| crystal | symmetry | case | method | remark | result |
|---|---|---|---|---|---|
| tetragonal SrTiO₃ | #140 | Ag dopant on a Ti site (Ag_{Ti}), charge 0, spin 1/2, about C1 symmetry, nucleus: Ti with 6 O at 1.87 to 2.05 Å, 3.96 Å from the atom with the most spin, mean of 2 alike | PBEsol on HSE06 geometries | this charge is never the stable one; some of the distortion may be the host's own | Voronoi spin population of the atom 0.025 electrons |
| wurtzite BeO | - | defect pair of H in an interstitial position and a Be monovacancy (Hᵢ–V_{Be}), charge -1, Cs symmetry, local vibrational mode: the highest of 3, mainly a stretch of O-H | HSE06 at r2SCAN's lattice | - | ω_harm 3308 1/cm |
| coherent, periodic (110) multilayer of perovskite-phase BaTiO₃ and BaZrO₃ | - | 2 and 2 cation planes in turn, stress-free, space group Pma2, pseudocubic axes a ≤ b | PBEsol | not checked against measurements | average polar displacement of Ti along a 0.000 Å; average b-axis polar displacement of titanium atoms 0.000 Å; avg. Ti polar shift ∥ c 0.193 Å |
| LaF₃(0001) facet | - | ligand transfer F* + Zn(C2H5)2 → C2H5* + ZnF(C2H5), which hands C2H5 to a top La atom (originally bonded to 9 F), 1.33 nm² surface cell | transition-state theory on ωB97M-V//r2SCAN+rVV10 | r2SCAN+rVV10 missed its lab check on barriers; a lower path may exist; the barrier may be largely the molecule's release from another site; the products lie above the transition state | base-10 logarithm of the forward rate per unoccupied site in s⁻¹, from the gas at 1 Torr, 150 °C -12.7; base-10 logarithm of the forward rate per unoccupied site in s⁻¹, from the gas at 1 Torr, 250 °C -10.2; base-10 logarithm of the forward rate per unoccupied site in s⁻¹, from the gas at 1 Torr, 350 °C -8.4; log10 of the unimolecular rate constant in s⁻¹ at 150 °C, adsorbed state to transition state -9.0; log10 of the unimolecular rate constant in s⁻¹ at 250 °C, adsorbed state to transition state -4.9; log10 of the unimolecular rate constant in s⁻¹ at 350 °C, adsorbed state to transition state -2.1 |
| InGaZnO4 | P2/m | Tc on Ga's site, Ga and Zn ordered in rows, charge +1, spin 3/2, about Cs symmetry, nucleus: Tc with 5 O at 1.89 to 2.09 Å, part of the defect and with the most spin | HSE06 | not checked against measurements | eQV_zz/h for the technetium-99 nucleus -53.4 MHz; asymmetry parameter η 0.19 |
| NO adsorbed on Rh(100) | - | - | r2SCAN+rVV10//rev-vdW-DF2 | the same calculation in rev-vdW-DF2 missed its lab check | energy of adsorption (negative = exothermic) -2.83 eV; ΔEf (vs. NH₃(g), H₂O(g), H₂(g)) 1.63 eV |
| t-ZrO₂ (101) slab in vacuum (P42/nmc, 6 cation layers) | - | 3.6 × 3.6 × 5.2 Å cell setting, bare surfaces, 2 Zr replaced by In in the topmost cation layer and 1 O removed from the slab per 45 Å² cell | r2SCAN+rVV10 | not checked against measurements | average change in bond vectors upon doping, cation layer 1 counted from the surface near the dopants 0.53 Å; average change in bond vectors upon doping, cation layer 2 counted from the surface near the dopants 0.26 Å; average change in bond vectors upon doping, cation layer 3 counted from the surface near the dopants 0.08 Å; average change in bond vectors upon doping, cation layer 4 counted from the surface near the dopants 0.02 Å; average change in bond vectors upon doping, cation layer 5 counted from the surface near the dopants 0.01 Å; average change in bond vectors upon doping, cation layer 6 counted from the surface near the dopants 0.01 Å |
| amorphous In-Ga mixed oxide with a molar In-to-Ga ratio of 1:5 | - | O atom (bonded to 3 Ga; 3.68 Å from the defect) at an O vacancy (charge +2; the missing O was bonded to 1 In and 2 Ga; nearest metals Ga at 2.2 Å, Ga at 2.4 Å, Ga at 2.8 Å, Ga at 2.8 Å and In at 2.9 Å) | HSE06 on r2SCAN geometries | such values missed their lab check; a learned potential made the glass | ¹⁷O NMR quadrupolar coupling parameter C_Q 5.28 MHz |